{"compound": "Na2Ag4NbBiTe8", "space_group": "Amm2", "method": "DFT (PBEsol)", "ΔE_mix vs. I-42m NaAg2NbTe4 and I-42m NaAg2BiTe4 [meV/atom]": 4.792}